Sc3Fe2Ge3 [Cmcm] | r2SCAN meta-GGA | electron occupation of the 4p subshell per germanium atom: 3.3 | occupied Ge 4p band center relative to the Fermi level: -3.12 eV
Nb3O7F [Cmmm, orthorhombic] | r2SCAN meta-GGA | density of states effective mass for electrons: 1.3 mₑ | effective conduction band density of states (300 K): 3.7e+19 cm^-3 | energy offset of the second conduction band from the first: 0.17 eV | hole effective mass mh*: 2.2 mₑ | effective hole mass for density of states calculations: 3.9 mₑ | VB effective density of states at room temperature: 2e+20 cm^-3
In2SnS [I-42d] | HSE06 hybrid DFT | calculated smallest direct band-gap energy Eg,dir: 0.29 eV | bandgap calculated with spin–orbit coupling (SOC): 0.21 eV | calculated direct band gap with SOC: 0.25 eV
ZrFeGe3 [Pbcm] | r2SCAN meta-GGA | PDOS(EF) of zirconium 4d orbitals per eV per atom of Zr: 0.37 | PDOS(EF) of iron 3d orbitals per eV per atom of Fe: 0.44 | PDOS(EF) of germanium 4s orbitals per eV per atom of Ge: 0.016 | PDOS(EF) of germanium 4p orbitals per eV per atom of Ge: 0.13
barium yttrium oxide [Pnma, orthorhombic] | r2SCAN meta-GGA | K0: 125 GPa
C14H9CuN6S [Ama2, orthorhombic] | r²SCAN+rVV10 | principal EFG component Vzz at the Cu site: -3.34 ×10²¹ V/m² | EFG asymmetry parameter η at the Cu site: 0.69 | Cu quadrupolar coupling magnitude: 17.8 MHz | position of the highest-frequency peak in the copper NQR spectrum: 9.56 MHz | principal EFG component Vzz at the S site: 21.2 ×10²¹ V/m² | EFG asymmetry parameter η at the S site: 0.23
MnCmGe2O7 [Cmme, orthorhombic] | r²SCAN+U | me*: 7.40 mₑ
La8Rh5Ir [I-4] | r2SCAN meta-GGA | formation energy from the elements: -0.74 eV atom⁻¹
Am4O3Br4 [Pmm2, orthorhombic] | r²SCAN+rVV10 | density of states at the Fermi level with spin-orbit coupling: 0.92 per eV per atom
RbVO2(SO4) [P2_12_12_1, orthorhombic] | r2SCAN meta-GGA | density of states effective mass for electrons: 8.5 mₑ | effective conduction band density of states (300 K): 6.2e+20 cm^-3 | energy offset of the second conduction band from the first: 0.00 eV | hole effective mass mh*: 33 mₑ | effective hole mass for density of states calculations: 18 mₑ | VB effective density of states at room temperature: 1.9e+21 cm^-3
scandium manganese silicide Sc4Mn4Si7 [I4/mmm, tetragonal] | r2SCAN meta-GGA | formation energy from the elements: -0.61 eV atom⁻¹
magnesium nickel oxide Mg4NiO5 [C2/m, monoclinic] | r²SCAN+U | dE_g/dP: 8.7 meV/GPa | calculated band gap volume deformation potential: -1.53 eV | calculated volume deformation potential of the minimum direct band gap: -1.91 eV | d(log moment)/d(log volume): -0.01 | K: 175 GPa